First-principles data

We ran r2SCAN+U on Cr1 F6 Zr1 (space group I4/mmm) and found that its energy separation to the next valence band of the same spin is 1.08 eV.